Simulation summary

At the r2SCAN+rVV10 level, the reaction Sc-O + H2O → Sc-OH + H-O of one molecule with one Sc-O bond in amorphous Sc2O3 network (at one 2.31 Å bond picked as typical, with the attacked Sc bonded to 7 O, and the leaving O to 4 Sc at angles of 90°, 100° and 132° to the bond, in the product) (remark: a learned potential made the glass; other bonds change too) shows a Bader charge of the attacked Sc of 2.08 e, a Bader charge of the leaving O of -1.35 e, a Bader charge of the molecule's O of -1.32 e and a Bader charge of the transferred H of 0.61 e.